First-principles data

Calculations on 2H-MoS2 (P63/mmc) with Zr on 4.17% of the Mo sites (7.7×10²⁰ cm⁻³) (bulk layered crystal, periodic array of neutral dopants, at the undoped r2SCAN+rVV10 lattice, no spin-orbit coupling) with r2SCAN on r2SCAN+rVV10 geometries (remark: not checked against measurements; its carriers just fill a band of the ordered array, and might be free in a random alloy) yield a calculated change in the gap between the host-like VBM and CBM on doping of -0.080 eV.
Calculations on C(N)-H(i) in cubic BN (charge -1, spin 1/2, about Cs symmetry, nucleus: N with 4 B at 1.54 to 1.58 Å, 3.65 Å from the atom with the most spin) with PBEsol on HSE06 geometries (remark: this charge is never the stable one) yield a ¹⁴N Fermi contact hyperfine constant of 19.2 MHz, a nitrogen-14 anisotropic hyperfine parameter (A∥ − a)/2 of 0.48 MHz, a ¹⁴N quadrupole coupling constant e²qQ/h of -0.33 MHz and a local spin population from Voronoi analysis of 0.014 electrons.
With harmonic transition-state theory on rev-vdW-DF2, we obtain for the reaction Al(acac)(CH3)* → Al(acac)* + CH3* on Al/Cu-terminated θ-CuAl2(101) (acac: acetylacetonate) (remark: this method missed its lab check on barriers) a log₁₀ of the forward rate constant k_f (s⁻¹) at 200 °C of 3.0, a log₁₀ of the forward rate constant k_f (s⁻¹) at 300 °C of 4.8, a log₁₀ of the forward rate constant k_f (s⁻¹) at 400 °C of 6.0 and a base-10 logarithm of the per-site reverse rate constant in s⁻¹ at 300 °C and unit coverages of 10.2.
With rev-vdW-DF2, we obtain for SiH2Cl2 on Ni/Si-terminated NiSi(111) with 7.8 preadsorbed Ni atoms/nm² (1.16 nm² cell) (remark: a pose with a barely broken bond is lower; an adsorbed state may be short-lived; it may split as it lands) a smallest bond length between Cl of the adsorbate and Ni of the surface of 2.57 Å, a smallest bond length between Si of the adsorbate and Ni of the surface of 2.20 Å, a smallest bond length between H of the adsorbate and Ni of the surface of 1.55 Å, a maximum Cl–Si bond distance in the adsorbate of 2.16 Å and a maximum Si–H bond distance in the adsorbate of 1.78 Å.